First-principles data

orthorhombic Co2TiWO8 in Amm2, fixed Co2ZrWO8 cell; GGA-PBE; max. atomic spin moment ms 2.661 μ_B
orthorhombic Hf2TiNb4N7 in Imm2; PET-MAD-S 1.6 (machine-learned potential); heat of formation -1.51 eV/atom
orthorhombic cobalt monoboride (CoB) in Pnma, at p = 2.5 GPa; GGA-PBEsol (remark: doubtful); DOS near EF (about ±0.2 eV) 0.186 states/eV per atom
gallium selenide (GaSe), 2D sheet; RPBE+D3+SOC; electron affinity χ 3.47 eV
monoclinic Mg3ZnCd2S3Se3 in Cm, [010] axis strained uniaxially by +3%; PET-MAD-S 1.6 (machine-learned potential); average volume per atom 24.9 Å³/atom
alpha-NaAlO2 in R-3m; SevenNet-0 (machine-learned potential); average volume per atom 9.7 Å³/atom
orthorhombic Hf2ZrNbSi4 in Pmm2; GGA-PBEsol; heat of formation -0.53 eV/atom
orthorhombic SnPbZrTiO6 in Imm2, +1.2% (001) biaxial strain; r²SCAN (remark: doubtful); electron effective mass m* 1.03 m₀
orthorhombic Sb2WO6 in Aea2; r²SCAN (remark: doubtful); electron effective mass m* 1.45 m₀
trigonal ordered Ba0.75Ca0.25MnO3 in P-3m1; GGA-PBE (remark: not the ground state); magnetic moment 0.60 μB per atom
Ga2PSb in P-4m2; r²SCAN; heat of formation -0.30 eV/atom
TiTaAlC in P-6m2; GGA-PBEsol (remark: doubtful: it includes the strain energy of another functional's geometry); heat of formation -0.67 eV/atom